Q: What does CCSD(T)//ωB97X-D3(BJ) give for the gas-phase DEA reaction SF2Cl + e⁻ → SFCl⁻ + F (remark: not checked against measurements)?
A: The thermochemical threshold energy at 0 K is 0.23 eV.

Q: What does r²SCAN+rVV10 give for the etch step (*Si)SiCl3 + HCl(g) → *SiH + SiCl4(g) (HCl breaking the last Si-Si back bond; once the site has reacted with 2 HCl) on Si(111), with one Cl on each top Si atom (1.15 nm² cell) (remark: includes the strain of a crowded layer)?
A: The zero-point correction to the adsorption energy before reaction is 0.02 eV and the zero-point correction to the reaction energy (from the separated reactants to the separated products) is 0.05 eV.

Q: What does PBE0-D3(BJ)/SMD//B3LYP-D4 with no outer waters and a literature proton hydration energy give for the aqueous half-reaction [Mn(NH3)2(H2O)4]³⁺ + e⁻ ⇌ [Mn(NH3)2(H2O)4]²⁺ (remark: the same calculation in ωB97M-V/SMD missed its lab check; the method's mean absolute error on like measurements is 0.38 V)?
A: The standard reduction potential vs SHE is 1.67 V.

Q: What does optB86b-vdW on r²SCAN geometries give for vacancy-assisted Co migration in Hf (#194) (on Hf's site, paired with a vacancy of Hf) (remark: not checked against measurements; a lower path may be missing; may be too low, as another hop didn't converge)?
A: The migration barrier (within the (001) plane) is 0.75 eV and the top of the highest hop in which the guest moves (above the lowest guest-vacancy pair) is 0.75 eV.

Task: estimate the r²SCAN+rVV10//rev-vdW-DF2 result for the reaction [RhCl(CO)2]2(g) → 2 Rh(s) + 2 C(s) + 2 CO2(g) + Cl2(g) (remark: this method missed its lab check, putting depositions too far uphill).
Answer: electronic reaction energy 0.11 eV, reaction free energy with each gas at 1 bar (200 °C) -0.77 eV, reaction free energy with each gas at 1 bar (300 °C) -0.95 eV and reaction free energy with each gas at 1 bar (400 °C) -1.11 eV

Q: What does DFT-r2SCAN give for Cr-doped polar orthorhombic ZrO2 (Pca2₁) with Cr on 6.25% of cation sites and charge-compensating vacancies on 1.56% of O sites (stress-free, one quasi-random Zr30Cr2O63 cell, single domain, axis 1 the long one and 3 along the polarization as counted from fluorite) (remark: not checked against measurements)?
A: The elastic constant C44 is 81 GPa, the elastic constant C55 is 68 GPa and the elastic constant C66 is 112 GPa.

Q: What does ωB97M-V//ωB97X-D3(BJ) give for gaseous AlMe(acac) (name: (acetylacetonato)(methyl)aluminium) (remark: a ground state's spin is unsure)?
A: The C 2p share of the extra electron's orbital in the relaxed anion is 65 %, the O 2p share of the extra electron's orbital in the relaxed anion is 21 %, the H 1s share of the extra electron's orbital in the relaxed anion is 9 %, the share of the extra electron's orbital in the relaxed anion that lies outside the free atoms' occupied shells is 5 % and the root-mean-square radius of the extra electron's orbital in the relaxed anion is 2.0 Å.

Task: estimate the r²SCAN+rVV10 result for the reaction Zr-O + HCl → Zr-Cl + H-O of one molecule with one Zr-O bond in amorphous ZrO2 network (at one 2.05 Å bond picked as typical, with the attacked Zr bonded to 7 O, and the leaving O to 3 Zr at angles of 98° and 140° to the bond, in the product) (remark: a learned potential made the glass; other bonds change too; the molecule falls apart with no barrier; the attacked bond doesn't fully break).
Answer: Bader charge of the attacked Zr 2.64 e, Bader charge of the leaving O -1.37 e, Bader charge of the molecule's Cl -0.72 e and Bader charge of the transferred H 0.62 e

Task: estimate the PBE0-D3(BJ)//ωB97X-D3(BJ) result for gaseous Ni(PMe3) (name: (trimethylphosphine)nickel) (remark: a ground state's spin is unsure).
Answer: electronic energy of the triplet relative to the singlet 0.07 eV

Q: What does optB88-vdW//r²SCAN+rVV10 give for the reaction C4H10O3P* → C4H10O2P* + O* at a full inhibitor layer of butylphosphonic acid (bound by BuPO3H2 → PC4H10O3* + ½ H2; 5.4 per nm²) on clean Cu(111) (1.48 nm² cell) (remark: r2SCAN+rVV10 missed its lab check on layers' densities and losses; other bonds change too; the products may lie far above their lowest places)?
A: The reaction energy (to the adsorbed products) is 2.11 eV.

Task: estimate the RPBE//rev-vdW-DF2 result for the reaction CH2CCHC* + O* → CHCCHC* + OH* on Ru(0001) (remark: not checked against measurements).
Answer: reaction energy (each species adsorbed separately) 0.48 eV

Task: estimate the B3LYP-D4/C-PCM with no outer waters result for [In(C3H4N2)2(H2O)4]³⁺(aq) (octahedral, singlet, ligand bound by 2 ring N, protonated at ring N ×2; ligand, in any protonation state: pyrazole).
Answer: highest harmonic wavenumber 3798 cm-1